crystal; symmetry; system; functional; remark; result; experimental value
monoclinic TaSbO5; Pm, monoclinic; -; PBEsol0; -; calculated smallest direct gap 4.003 eV; -
InAlAsSb; Pmm2; on the lattice of InAlPSb; PBEsol; -; calculated smallest direct gap 0.349 eV; -
Ge2ZrNbO6; P4/mmm; -; LDA; -; volume 12.9 Å³/atom; -
hexagonal Zr6NiTe2; P-62m, hexagonal; under biaxial strain of +1.2% in the (0001) plane; PBEsol; -; "density of states within about 0.2 eV of the Fermi level 0.631 states/eV per atom; energy relative to the unstrained cell 4.204 meV/atom; mean in-plane stress, positive in tension 2.677 GPa"; -
monoclinic Cu2CrNb2O8; C2/c, monoclinic; -; r²SCAN; -; largest spin moment on one atom 2.880 μB; -
rhombohedral ordered In1.5Ga0.5O3; R3, rhombohedral; -; PBE; -; calculated band gap 1.22 eV; -
Na3SbO4; I-43m; -; r²SCAN; -; formation energy -1.67 eV/atom; Na3SbO4 (phase not stated): formation enthalpy -352 kcal/mol (298 K)
Pt; Fm-3m; -; PBEsol; -; elastic constant C44 74.60 GPa; C44 76.5 GPa (fcc)
rhombohedral CdPO3; R3, rhombohedral; uniaxially strained by +1.2% along [0001]; LDA; -; calculated smallest direct gap 1.497 eV; -
tetragonal KCuVN2; P-4m2, tetragonal; -; PBE; -; calculated band gap 0.00 eV; -
VW2N3; R32; R32 order with 67% unlike pairs; LDA; -; density of states within about 0.4 eV of the Fermi level 0.488 states/eV per atom; -
orthorhombic MnFeNi6; Pmm2, orthorhombic; -; revPBE; -; net magnetic moment 1.17 μB/atom; -
cubic FeCr2Te4; Fd-3m, cubic; -; MACE-MPA-0 (machine-learned potential); -; "shear modulus (Hill average) 18.69 GPa; Young's modulus (Hill average) 48.87 GPa; elastic constant C11 61.79 GPa; elastic constant C12 32.52 GPa; elastic constant C44 22.02 GPa; Poisson's ratio (Hill average) 0.307"; -
orthorhombic InGa2AlSb4; Pmm2, orthorhombic; under 6 GPa pressure; PET-OMat-S (machine-learned potential); without LO-TO splitting; highest zone-center phonon frequency 349 cm-1; -
trigonal CdAl2SiO6; P-3m1, trigonal; -; MACE-MPA-0+D3(BJ) (machine-learned potential); -; bulk modulus 115 GPa; -
orthorhombic ordered Ga0.75Al0.25P; Pmm2, orthorhombic; -; CHGNet 0.3.0 (machine-learned potential); -; volume 20.8 Å³/atom; -